Simulation summary

formula & system & theory & remark & result \\
\hline
the reaction WF6(g) + 3 HCOOH(g) → W(s) + 3 CO2(g) + 6 HF(g) & - & optB88-vdW//rev-vdW-DF2 & this method missed its lab check, putting depositions too far uphill & electronic reaction energy 3.13 eV; reaction free energy with each gas at 1 bar (200 °C) -0.21 eV; reaction free energy with each gas at 1 bar (300 °C) -0.87 eV; reaction free energy with each gas at 1 bar (400 °C) -1.52 eV \\
reaction 5 Ti(N(CH3)2)2Cl2(g) + 11 Si2Cl6(g) → Ti5Si3(s) + 19 SiCl4(g) + 10 CH3NCH2(g) + 5 H2(g) & - & RPBE//rev-vdW-DF2 & this method missed its lab check, putting depositions too far uphill & electronic reaction energy 13.83 eV; reaction free energy with each gas at 1 bar (200 °C) 1.23 eV; reaction free energy with each gas at 1 bar (300 °C) -0.93 eV; reaction free energy with each gas at 1 bar (400 °C) -3.08 eV \\
the reaction Co(CH2CHCH2)(CO)3(g) + 1/2 CH3OH(g) → Co(s) + 3/2 CH2CCH2(g) + 3/2 CO2(g) + 1/2 HCHO(g) & - & RPBE//rev-vdW-DF2 & this method missed its lab check, putting depositions too far uphill & electronic reaction energy 1.21 eV; reaction free energy with each gas at 1 bar (200 °C) -0.21 eV; reaction free energy with each gas at 1 bar (300 °C) -0.47 eV; reaction free energy with each gas at 1 bar (400 °C) -0.73 eV \\
the reaction Ru(dmpd)2(g) + 7/3 H2O(g) → Ru(s) + 11/6 Hdmpd(g) + 7/6 CO2(g) + 7/3 H2(g) & Hdmpd: 2,4-dimethyl-1,3-pentadiene, dmpd: 2,4-dimethylpentadienyl & RPBE//rev-vdW-DF2 & this method missed its lab check, putting depositions too far uphill & electronic reaction energy -0.59 eV; reaction free energy with each gas at 1 bar (200 °C) -2.58 eV; reaction free energy with each gas at 1 bar (300 °C) -2.90 eV; reaction free energy with each gas at 1 bar (400 °C) -3.23 eV \\
reaction 1/2 [Cu(iPr-amd)]2(g) + [Al(CH3)2Cl]2(g) → Cu(s) + Al(iPr-amd)Cl2(g) + Al(CH3)3(g) + CH3(g) & iPr-amd: N,N'-diisopropylacetamidinate & rev-vdW-DF2 & this method missed its lab check, putting depositions too far uphill & electronic reaction energy 1.10 eV; reaction free energy with each gas at 1 bar (200 °C) -0.25 eV; reaction free energy with each gas at 1 bar (300 °C) -0.50 eV; reaction free energy with each gas at 1 bar (400 °C) -0.75 eV \\
the reaction PtF6(g) + 3 HCHO(g) → Pt(s) + 3 CO(g) + 6 HF(g) & - & RPBE//rev-vdW-DF2 & this method missed its lab check, putting depositions too far uphill & electronic reaction energy -7.53 eV; reaction free energy with each gas at 1 bar (200 °C) -10.95 eV; reaction free energy with each gas at 1 bar (300 °C) -11.64 eV; reaction free energy with each gas at 1 bar (400 °C) -12.33 eV \\
the reaction Ir(hfac)(CO)2(g) + 4 H2O(g) → Ir(s) + CF3CHO(g) + 2 CO2(g) + 3 CO(g) + 5/2 H2(g) + 3 HF(g) & hfac: hexafluoroacetylacetonate & rev-vdW-DF2 & this method missed its lab check, putting depositions too far uphill & electronic reaction energy 2.85 eV; reaction free energy with each gas at 1 bar (200 °C) -2.41 eV; reaction free energy with each gas at 1 bar (300 °C) -3.34 eV; reaction free energy with each gas at 1 bar (400 °C) -4.27 eV \\
the reaction 2/3 Al(CH3)3(g) + MoO2I2(g) → Mo(s) + 2/3 AlI3(g) + 2 CO(g) + 3 H2(g) & - & rev-vdW-DF2 & this method missed its lab check, putting depositions too far uphill & electronic reaction energy 2.93 eV; reaction free energy with each gas at 1 bar (200 °C) 0.07 eV; reaction free energy with each gas at 1 bar (300 °C) -0.40 eV; reaction free energy with each gas at 1 bar (400 °C) -0.88 eV \\
reaction Ni(EtCp)2(g) + 1/2 Si2H6(g) → NiSi(s) + 2 cyclo[C(CHCH3)CHCHCHCH](g) + 5/2 H2(g) & - & rev-vdW-DF2 & this method missed its lab check, putting depositions too far uphill & electronic reaction energy 0.17 eV; reaction free energy with each gas at 1 bar (200 °C) -2.02 eV; reaction free energy with each gas at 1 bar (300 °C) -2.40 eV; reaction free energy with each gas at 1 bar (400 °C) -2.79 eV \\
reaction 1/2 [RhCl(CO)2]2(g) + 1/3 NH3(g) → Rh(s) + 2 CO(g) + 1/6 N2(g) + HCl(g) & - & r2SCAN+rVV10//rev-vdW-DF2 & this method missed its lab check, putting depositions too far uphill & electronic reaction energy 2.14 eV; reaction free energy with each gas at 1 bar (200 °C) 0.40 eV; reaction free energy with each gas at 1 bar (300 °C) 0.08 eV; reaction free energy with each gas at 1 bar (400 °C) -0.24 eV \\
the reaction 7 Al(CH3CH(CH2)CH3)3(g) + 2 Ni(CH2CHCH2)2(g) → Ni2Al3(s) + 4 Al(CH3CH(CH2)CH3)2(CH2CHCH2)(g) + 13 CH3C(CH2)CH3(g) + 13/2 H2(g) & - & RPBE//rev-vdW-DF2 & this method missed its lab check, putting depositions too far uphill & electronic reaction energy 2.27 eV; reaction free energy with each gas at 1 bar (200 °C) -9.68 eV; reaction free energy with each gas at 1 bar (300 °C) -11.80 eV; reaction free energy with each gas at 1 bar (400 °C) -13.93 eV \\
reaction 5 W(s) + W(CH3)6(g) → 6 WC(s) + 9 H2(g) & - & rev-vdW-DF2 & this method missed its lab check, putting depositions too far uphill & electronic reaction energy -3.92 eV; reaction free energy with each gas at 1 bar (200 °C) -9.65 eV; reaction free energy with each gas at 1 bar (300 °C) -10.49 eV; reaction free energy with each gas at 1 bar (400 °C) -11.33 eV \\
reaction Ni(tmeda)Cl2(g) + 3/2 [Al(N(CH3)2)3]2(g) → NiAl(s) + 2 Al(N(CH3)2)2Cl(g) + tmeda(g) + 5 CH3NCH2(g) + 5/2 H2(g) & tmeda: tetramethylethylenediamine & optB88-vdW//rev-vdW-DF2 & this method missed its lab check, putting depositions too far uphill & electronic reaction energy 7.66 eV; reaction free energy with each gas at 1 bar (200 °C) 0.16 eV; reaction free energy with each gas at 1 bar (300 °C) -1.18 eV; reaction free energy with each gas at 1 bar (400 °C) -2.52 eV \\
reaction Co(Me-amd)2(g) + 6 SiH2Cl2(g) → CoSi2(s) + 4 SiHCl3(g) + 2 C2H2(g) + 4 HCN(g) + 9 H2(g) & Me-amd: N,N'-dimethylacetamidinate & r2SCAN+rVV10//rev-vdW-DF2 & this method missed its lab check, putting depositions too far uphill & electronic reaction energy 10.53 eV; reaction free energy with each gas at 1 bar (200 °C) 1.58 eV; reaction free energy with each gas at 1 bar (300 °C) 0.07 eV; reaction free energy with each gas at 1 bar (400 °C) -1.46 eV \\
reaction TiI4(g) + 7/3 SiH3CH3(g) → TiSi(s) + 4/3 SiI3CH3(g) + 3 H2(g) + CH4(g) & - & r2SCAN+rVV10//rev-vdW-DF2 & this method missed its lab check, putting depositions too far uphill & electronic reaction energy -0.38 eV; reaction free energy with each gas at 1 bar (200 °C) -1.23 eV; reaction free energy with each gas at 1 bar (300 °C) -1.39 eV; reaction free energy with each gas at 1 bar (400 °C) -1.56 eV \\
reaction Ti(CH3)Cl3(g) + 2 SiH3N(CH3)2(g) → TiSi2(s) + 2 CH3NCH2(g) + 2 H2(g) + CH4(g) + 3 HCl(g) & - & RPBE//rev-vdW-DF2 & this method missed its lab check, putting depositions too far uphill & electronic reaction energy 3.63 eV; reaction free energy with each gas at 1 bar (200 °C) 0.46 eV; reaction free energy with each gas at 1 bar (300 °C) -0.13 eV; reaction free energy with each gas at 1 bar (400 °C) -0.72 eV \\
the reaction Mo(C6H6)2(g) + 4 SiH3Cl(g) → MoSi2(s) + 2 C6H6(g) + 2 SiCl2(g) + 6 H2(g) & - & r2SCAN+rVV10//rev-vdW-DF2 & this method missed its lab check, putting depositions too far uphill & electronic reaction energy 0.04 eV \\
reaction Mo2N(s) + MoBr4(g) → 2 MoBr2(s) + MoN(s) & - & RPBE//rev-vdW-DF2 & this method missed its lab check, putting depositions too far uphill & electronic reaction energy -1.10 eV; reaction free energy with each gas at 1 bar (200 °C) 0.18 eV; reaction free energy with each gas at 1 bar (300 °C) 0.43 eV; reaction free energy with each gas at 1 bar (400 °C) 0.68 eV \\
the reaction Zr(CH3)2Cp2(g) + 2 SiHCl3(g) + 6 H2(g) → ZrSi2(s) + 6 C2H4(g) + 6 HCl(g) & - & r2SCAN+rVV10//rev-vdW-DF2 & this method missed its lab check, putting depositions too far uphill & electronic reaction energy 6.21 eV; reaction free energy with each gas at 1 bar (200 °C) 3.99 eV; reaction free energy with each gas at 1 bar (300 °C) 3.43 eV; reaction free energy with each gas at 1 bar (400 °C) 2.90 eV \\
the reaction 6 W(s) + (CH3)3CNH2(g) → W2N(s) + 4 WC(s) + 11/2 H2(g) & - & r2SCAN+rVV10//rev-vdW-DF2 & not checked against measurements & electronic reaction energy 0.30 eV; reaction free energy with each gas at 1 bar (200 °C) -3.22 eV; reaction free energy with each gas at 1 bar (300 °C) -3.69 eV; reaction free energy with each gas at 1 bar (400 °C) -4.16 eV \\
reaction Hf(N(CH3)2)3Cp(g) + SiH3CH3(g) → HfSi(s) + 9/2 C2H4(g) + 3 HCN(g) + 4 H2(g) & - & optB88-vdW//rev-vdW-DF2 & this method missed its lab check, putting depositions too far uphill & electronic reaction energy 9.06 eV; reaction free energy with each gas at 1 bar (200 °C) 1.52 eV; reaction free energy with each gas at 1 bar (300 °C) 0.17 eV; reaction free energy with each gas at 1 bar (400 °C) -1.18 eV \\
the reaction 8/3 MoSi2(s) + Mo(C6H6)2(g) → 11/3 MoC(s) + 16/3 SiC(s) + 3 CH4(g) & - & r2SCAN+rVV10//rev-vdW-DF2 & this method missed its lab check, putting depositions too far uphill & electronic reaction energy -6.38 eV; reaction free energy with each gas at 1 bar (200 °C) -7.68 eV; reaction free energy with each gas at 1 bar (300 °C) -7.87 eV; reaction free energy with each gas at 1 bar (400 °C) -8.06 eV \\
reaction NiCp(NO)(g) + 22/5 O2(g) → Ni(s) + 4 CO2(g) + CO(g) + 17/10 H2(g) + 1/2 N2(g) + 4/5 H2O(g) & - & r2SCAN+rVV10//rev-vdW-DF2 & this method missed its lab check, putting depositions too far uphill & electronic reaction energy -18.89 eV; reaction free energy with each gas at 1 bar (200 °C) -20.68 eV; reaction free energy with each gas at 1 bar (300 °C) -21.01 eV; reaction free energy with each gas at 1 bar (400 °C) -21.34 eV \\
reaction Co(acac)2(g) → Co(s) + 9/2 C(s) + 2 CO2(g) + 7/2 CH4(g) & acac: acetylacetonate & optB88-vdW//rev-vdW-DF2 & this method missed its lab check, putting depositions too far uphill & electronic reaction energy -2.88 eV; reaction free energy with each gas at 1 bar (200 °C) -5.96 eV; reaction free energy with each gas at 1 bar (300 °C) -6.53 eV; reaction free energy with each gas at 1 bar (400 °C) -7.10 eV \\
reaction Sc(Me-amd)Cp2(g) + SiH4(g) → ScSi(s) + 5/2 CpH(g) + 3/2 HCN(g) + 13/4 H2(g) + 1/4 N2(g) & Me-amd: N,N'-dimethylacetamidinate & r2SCAN+rVV10//rev-vdW-DF2 & this method missed its lab check, putting depositions too far uphill & electronic reaction energy 6.53 eV; reaction free energy with each gas at 1 bar (200 °C) 2.37 eV; reaction free energy with each gas at 1 bar (300 °C) 1.62 eV; reaction free energy with each gas at 1 bar (400 °C) 0.89 eV \\
reaction 13/5 Ti5Si3(s) + SiH2Cl2(g) → 11/5 Ti5Si4(s) + TiCl2(s) + TiH2(s) & - & r2SCAN+rVV10//rev-vdW-DF2 & not checked against measurements & electronic reaction energy -3.45 eV; reaction free energy with each gas at 1 bar (200 °C) -2.25 eV; reaction free energy with each gas at 1 bar (300 °C) -2.01 eV; reaction free energy with each gas at 1 bar (400 °C) -1.78 eV \\
Mo5Si3 deposition via 5 MoF6(g) + 13 SiH3CH3(g) → Mo5Si3(s) + 10 SiF3CH3(g) + 18 H2(g) + 3 CH4(g) & - & rev-vdW-DF2 & this method missed its lab check, putting depositions too far uphill & electronic reaction energy -38.28 eV; reaction free energy with each gas at 1 bar (200 °C) -45.00 eV; reaction free energy with each gas at 1 bar (300 °C) -46.32 eV; reaction free energy with each gas at 1 bar (400 °C) -47.67 eV \\
reaction Al(CH3CH(CH2)CH3)3(g) + Ru(tmm)(CO)3(g) → RuAl(s) + 3 CH3C(CH2)CH3(g) + 4/3 CH3CCH(g) + 3 CO(g) + 11/6 H2(g) & tmm: trimethylenemethane & r2SCAN+rVV10//rev-vdW-DF2 & this method missed its lab check, putting depositions too far uphill & electronic reaction energy 5.69 eV; reaction free energy with each gas at 1 bar (200 °C) -0.20 eV; reaction free energy with each gas at 1 bar (300 °C) -1.27 eV; reaction free energy with each gas at 1 bar (400 °C) -2.34 eV \\